Simulation summary

Within r2SCAN+SOC, neutral antisite copper on the scandium sublattice (Cu_Sc) (14-fold site) in Sc₄Rh₃Cu (P4/mmm) (32 atoms/cell) is found to have a density of states within about 0.4 eV of the Fermi level of 0.463 states/eV per atom. A chlorine dopant on a nitrogen site (Cl_N) (next to 3 Hf and 3 Zr) in ordered Hf₀.₃₇₅Zr₀.₆₂₅N (R-3m) (1/16 substitution) was studied in N12, where its density of states within about 0.4 eV of the Fermi level equals 0.325 states/eV per atom. HfPt3Se5Te3 (P3m1) was studied in HSE06+D3(BJ), where its density of states within about 0.4 eV of the Fermi level equals 0.218 states/eV per atom. A neutral vacant germanium site (Va_Ge) (4-fold site) in Y₂Pt₄Ge₃Si (P-4m2) (30 atoms/cell) was studied in DFT-PBEsol, where its density of states within about 0.4 eV of the Fermi level equals 0.512 states/eV per atom. Within HISS, a barium dopant on a potassium site (Ba_K) in K₂HfNbO₆ (Fm-3m) (1/8 substitution) is found to have a density of states within about 0.4 eV of the Fermi level of 0.340 states/eV per atom. Within r2SCAN+SOC, a neutral vacant carbon site (Va_C) in Ti₃Nb₂CN₄ (I4mm) (50 atoms/cell) is found to have a density of states within about 0.4 eV of the Fermi level of 0.412 states/eV per atom. Within DFT-PBEsol, a platinum dopant on a silicon site (Pt_Si) in tantalum disilicide (TaSi₂) (P3₂12) (1/18 substitution) is found to have a density of states within about 0.4 eV of the Fermi level of 0.316 states/eV per atom. Within r2SCAN+rVV10, Co substituting for Pd in Pd2Sn4Sb (R-3m) (1 in 8) is found to have a density of states within about 0.4 eV of the Fermi level of 0.479 states/eV per atom. Cd substituting for In in Ca2Au3InAl4 (P-4m2) (1 in 4) was studied in r2SCAN+SOC, where its density of states within about 0.4 eV of the Fermi level equals 0.391 states/eV per atom. Within DFT (r2SCAN), a hafnium dopant on a zirconium site (Hf_Zr) in Zr₃Ag₃S₈ (R-3m) (1/6 substitution) (remark: doubtful: the cells may differ in a second way, such as a distortion that only some of them made, so their differences needn't come from the stated change) is found to have a density of states within about 0.4 eV of the Fermi level of 0.253 states/eV per atom. Within SG4, ScHfPd₆ (P4/mmm) (remark: doubtful: the average over energy may be far from the value at the Fermi level itself, and can even change the other way) is found to have a density of states within about 0.4 eV of the Fermi level of 0.402 states/eV per atom. Within MS2, Ru₂Al₃ (I4/mmm) is found to have a density of states within about 0.4 eV of the Fermi level of 0.298 states/eV per atom. Within DFT (r2SCAN), a zinc dopant on a cobalt site (Zn_Co) in ScCoSn₄ (Fmmm) (1/4 substitution) is found to have a density of states within about 0.4 eV of the Fermi level of 0.550 states/eV per atom. Within DFT (r2SCAN), a neutral vacant aluminum site (Va_Al) (next to 3 Co) in CoCuAl₃ (R3m) (35 atoms/cell) is found to have a density of states within about 0.4 eV of the Fermi level of 0.445 states/eV per atom, a spin polarisation near the Fermi level of -21.34 %, a net spin moment of the cell of 11.66 μB and a largest spin moment on one atom of 1.777 μB. Within GAM, Al substituting for Pt (site 1 of 3) in Pt5Ag3 (Cm) (1 in 20) is found to have a density of states within about 0.4 eV of the Fermi level of 0.703 states/eV per atom. A nitrogen dopant on a sulfur site (N_S) in Zr₂PS₂ (R-3m) (1/14 substitution) was studied in HSE06+D3(BJ), where its density of states within about 0.4 eV of the Fermi level equals 0.142 states/eV per atom. HfNiBi (Pmma) was studied in HSE06+D3(BJ) (remark: doubtful: the average over energy may be far from the value at the Fermi level itself, and can even change the other way), where its density of states within about 0.4 eV of the Fermi level equals 0.450 states/eV per atom. Neutral antisite platinum on the magnesium sublattice (Pt_Mg) in Mg₂Pt₆B (P4/mmm) (36 atoms/cell) was studied in DFT (r2SCAN), where its density of states within about 0.4 eV of the Fermi level equals 0.564 states/eV per atom. A neutral vacant hafnium site (Va_Hf) (6-fold site) in Hf₃AlC₂ MAX phase (36 atoms/cell) was studied in DFT-PBEsol, where its density of states within about 0.4 eV of the Fermi level equals 0.304 states/eV per atom. Within GFN1-xTB (tight binding), a sulfur dopant on a carbon site (S_C) (next to 4 Si) in ordered Ge₀.₅Si₂.₅C (P3m1) (1/8 substitution) (remark: doubtful: the cell, or its vacuum, may be too small for this result) is found to have a density of states within about 0.4 eV of the Fermi level of 0.092 states/eV per atom. Se substituting for P in LaNiP (P63/mmc) (1 in 12) was studied in BEEF-vdW, where its density of states within about 0.4 eV of the Fermi level equals 0.559 states/eV per atom. Ag substituting for Au in L10 AuCu (P4/mmm) (6.25% Ag) was studied in r2SCAN+SOC, where its density of states within about 0.4 eV of the Fermi level equals 0.270 states/eV per atom. A gallium dopant on a boron site (Ga_B) in IrNi₂InB (P2/m) (1/6 substitution) was studied in optB88-vdW, where its density of states within about 0.4 eV of the Fermi level equals 0.526 states/eV per atom. Ni6InSb (P-6m2) was studied in HSEsol, where its density of states within about 0.4 eV of the Fermi level equals 0.442 states/eV per atom.